Simulation summary

Li2TaBiO6 (R3, #146), biaxially strained by +1% in the (0001) plane by r²SCAN+rVV10 -> energy relative to the unstrained cell 1.537 meV/atom, mean in-plane stress, positive in tension 2.233 GPa